Q: What does HSE06 on r2SCAN geometries give for an In atom (neighbours O at 2.06, 2.07, 2.13, 2.14 and 2.24 Å; nearest metal In at 3.18 Å; 4.23 Å from the defect) at an O vacancy (charge +1; the missing O was bonded to 2 In and 1 Zn; nearest metals In at 1.5 Å, In at 2.5 Å, Zn at 2.7 Å, Ga at 3.2 Å and In at 3.5 Å) in non-crystalline In–Ga–Zn oxide with [In]:[Ga]:[Zn] = 3:1:1 (remark: a learned potential made the glass; this form is never the stable one in HSE06)?
A: The atomic s spin population ρ_s in the PAW sphere is 0.001 electrons, the atomic p spin population (PAW sphere) is 0.000 electrons and the d-orbital spin population in the atom's PAW sphere is 0.000 electrons.